Computed values

When a W atom occupying a Ta lattice site (WTa) in GaTa2C MAX phase in P6_3/mmc, No. 194 (1 in 16) is calculated with GGA-PBEsol, the density of states within about 0.4 eV of the Fermi level is 0.361 states/eV per atom.
We ran PET-OMAD-S (machine-learned potential) on V2Ta2C3 in C2/m, No. 12 (remark: without LO-TO splitting) and found that its highest zone-center phonon is 740 cm-1.
We ran LAK on Sc6TeSe in Amm2, No. 38 (remark: doubtful: it includes the strain energy of another functional's geometry) and found that its energy of mixing from Sc3Se and Sc3Te in the Cmcm structure is 6.622 meV/atom.
We ran HSE on a Pd atom occupying a Ni lattice site (PdNi) in InNiCoHf in F-43m, No. 216 (1 in 8) and found that its substitution energy is -0.66 eV.